3C-SiC (F-43m), Mg on Si's site, 3C polytype, charge +1, spin 3/2, about Td symmetry, nucleus: Si with 4 C at 1.86 to 1.89 Å, 1.86 Å from the atom with the most spin, mean of 12 alike; r²SCAN on HSE06 geometries (remark: the isotropic part lacks core polarization); isotropic ²⁹Si hyperfine coupling a 7.91 MHz; axial ²⁹Si hyperfine coupling b (A∥ = a + 2b) -0.42 MHz